First-principles data

gaseous SnBr2 (name: tin dibromide) was studied in r2SCAN-D4//ωB97X-D3(BJ) (remark: not checked against measurements), where its vertical ionization energy equals 9.50 eV, its adiabatic ionization energy equals 9.36 eV, its vertical electron affinity equals 1.52 eV, its adiabatic electron affinity equals 1.77 eV and its anion vertical detachment energy equals 1.85 eV.

Within CCSD(T)//ωB97X-D3(BJ), gaseous IrCl(CO)2 (name: dicarbonylchloroiridium) (remark: not checked against measurements) is found to have a vertical ionization energy of 9.69 eV, an adiabatic ionization energy of 9.53 eV, a vertical electron affinity of 1.57 eV, an adiabatic electron affinity of 2.07 eV and an anion vertical detachment energy of 2.59 eV.

gaseous Cp (name: cyclopentadienyl radical) was studied in PBE0-D3(BJ)//ωB97X-D3(BJ) (remark: not checked against measurements), where its vertical ionization energy equals 8.37 eV, its vertical electron affinity equals 1.55 eV and its anion vertical detachment energy equals 1.92 eV.

gaseous GeH2Et (name: ethyldihydridogermanium) was studied in CCSD(T)//ωB97X-D3(BJ) (remark: not checked against measurements), where its vertical ionization energy equals 8.00 eV, its adiabatic ionization energy equals 7.21 eV, its vertical electron affinity equals 0.86 eV, its adiabatic electron affinity equals 1.48 eV and its anion vertical detachment energy equals 1.98 eV.

Within PBE0-D3(BJ)//ωB97X-D3(BJ), gaseous FeCl2(CO)3 (name: tricarbonyldichloroiron) (remark: not checked against measurements; a ground state's spin is unsure) is found to have a vertical ionization energy of 8.94 eV, an adiabatic ionization energy of 8.64 eV, a vertical electron affinity of 1.60 eV and an adiabatic electron affinity of 2.84 eV.

Within PBE0-D3(BJ)//ωB97X-D3(BJ), gaseous HfOBr (name: bromooxohafnium) (remark: not checked against measurements) is found to have a vertical ionization energy of 7.75 eV, an adiabatic ionization energy of 7.62 eV, a vertical electron affinity of 1.77 eV, an adiabatic electron affinity of 1.82 eV and an anion vertical detachment energy of 1.94 eV.

gaseous BN (name: boron mononitride) was studied in CCSD(T)//ωB97X-D3(BJ) (remark: not checked against measurements), where its vertical ionization energy equals 11.66 eV, its vertical electron affinity equals 3.12 eV and its anion vertical detachment energy equals 3.22 eV.

Within B2GP-PLYP-D3(BJ)//ωB97X-D3(BJ), gaseous GeOF2 (name: difluorooxogermanium) is found to have a vertical ionization energy of 12.03 eV.

gaseous AsMe2(NHMe) (name: dimethyl(methylamino)arsine) was studied in ωB97M-V//ωB97X-D3(BJ) (remark: not checked against measurements), where its vertical ionization energy equals 8.57 eV and its adiabatic ionization energy equals 7.57 eV.

Within ωB97M-V//ωB97X-D3(BJ), gaseous Hf(NMe2)(OH)2 (name: (dimethylamido)dihydroxohafnium) (remark: not checked against measurements) is found to have a vertical ionization energy of 6.12 eV, an adiabatic ionization energy of 5.93 eV, a vertical electron affinity of 0.19 eV, an adiabatic electron affinity of 0.34 eV and an anion vertical detachment energy of 0.81 eV.

Within PBE0-D3(BJ)//ωB97X-D3(BJ), gaseous MoCl2(CO) (name: carbonyldichloromolybdenum) (remark: not checked against measurements; a ground state's spin is unsure) is found to have a vertical ionization energy of 8.73 eV, an adiabatic ionization energy of 8.19 eV, a vertical electron affinity of 2.13 eV and an adiabatic electron affinity of 2.45 eV.

gaseous Sn(OMe)3 (name: trimethoxotin) was studied in PBE0-D3(BJ)//ωB97X-D3(BJ) (remark: not checked against measurements), where its vertical ionization energy equals 8.33 eV, its adiabatic ionization energy equals 7.63 eV, its vertical electron affinity equals 2.16 eV, its adiabatic electron affinity equals 2.96 eV and its anion vertical detachment energy equals 3.50 eV.

Within ωB97M-V//ωB97X-D3(BJ), gaseous SnH2(OH)2 (name: dihydridodihydroxotin) (remark: not checked against measurements) is found to have a vertical ionization energy of 11.09 eV, an adiabatic ionization energy of 10.15 eV, an adiabatic electron affinity of 0.18 eV and an anion vertical detachment energy of 1.69 eV.

gaseous Bi(SiH3) (name: (silyl)bismuth) was studied in ωB97M-V//ωB97X-D3(BJ) (remark: not checked against measurements), where its vertical ionization energy equals 7.70 eV, its adiabatic ionization energy equals 7.52 eV, its vertical electron affinity equals 1.53 eV, its adiabatic electron affinity equals 1.62 eV and its anion vertical detachment energy equals 1.68 eV.

gaseous HfCl2(NMe2)2 (name: dichlorobis(dimethylamido)hafnium) was studied in r2SCAN-D4//ωB97X-D3(BJ) (remark: not checked against measurements), where its vertical ionization energy equals 8.09 eV, its adiabatic ionization energy equals 7.51 eV, its adiabatic electron affinity equals 0.18 eV and its anion vertical detachment energy equals 1.18 eV.

gaseous Ti(iPr)Cl3 (name: trichloro(isopropyl)titanium) was studied in r2SCAN-D4//ωB97X-D3(BJ) (remark: not checked against measurements), where its vertical ionization energy equals 9.21 eV, its adiabatic ionization energy equals 8.49 eV, its vertical electron affinity equals 1.33 eV, its adiabatic electron affinity equals 1.85 eV and its anion vertical detachment energy equals 2.16 eV.

gaseous AlH2F (name: fluorodihydridoaluminium) was studied in PBE0-D3(BJ)//ωB97X-D3(BJ), where its vertical ionization energy equals 11.45 eV and its adiabatic ionization energy equals 10.87 eV.

gaseous CH2FCH2F (name: 1,2-difluoroethane) was studied in B2GP-PLYP-D3(BJ)//ωB97X-D3(BJ), where its vertical ionization energy equals 12.44 eV and its adiabatic ionization energy equals 11.32 eV.

gaseous RuH2F2 (name: difluorodihydridoruthenium) was studied in ωB97M-V//ωB97X-D3(BJ) (remark: not checked against measurements), where its vertical ionization energy equals 10.94 eV, its adiabatic ionization energy (the cation is rearranged) equals 9.01 eV, its vertical electron affinity equals 1.55 eV, its adiabatic electron affinity equals 2.09 eV and its anion vertical detachment energy equals 2.58 eV.

gaseous Mo(NtBu)(NMe2)2 (name: (tert-butylimido)bis(dimethylamido)molybdenum) was studied in PBE0-D3(BJ)//ωB97X-D3(BJ) (remark: not checked against measurements; a ground state's spin is unsure), where its vertical ionization energy equals 5.39 eV, its adiabatic ionization energy equals 5.40 eV and its adiabatic electron affinity equals 0.61 eV.

Within CCSD(T)//ωB97X-D3(BJ), gaseous AcOMe (name: methyl acetate) is found to have a vertical ionization energy of 10.59 eV and an adiabatic ionization energy of 10.20 eV.

gaseous MoO(OMe) (name: methoxooxomolybdenum) was studied in CCSD(T)//ωB97X-D3(BJ) (remark: not checked against measurements), where its vertical ionization energy equals 7.81 eV, its adiabatic ionization energy equals 7.72 eV, its vertical electron affinity equals 0.93 eV, its adiabatic electron affinity equals 1.03 eV and its anion vertical detachment energy equals 1.02 eV.

gaseous SnCl3(OMe) (name: trichloro(methoxo)tin) was studied in B2GP-PLYP-D3(BJ)//ωB97X-D3(BJ) (remark: not checked against measurements), where its vertical ionization energy equals 10.96 eV, its adiabatic ionization energy equals 10.06 eV, its vertical electron affinity equals 0.96 eV, its adiabatic electron affinity equals 2.23 eV and its anion vertical detachment energy equals 3.43 eV.

Within B2GP-PLYP-D3(BJ)//ωB97X-D3(BJ), gaseous AlCl2(OMe) (name: dichloro(methoxo)aluminium) (remark: not checked against measurements) is found to have a vertical ionization energy of 11.21 eV, an adiabatic ionization energy of 10.39 eV, an adiabatic electron affinity of 0.88 eV and an anion vertical detachment energy of 2.41 eV.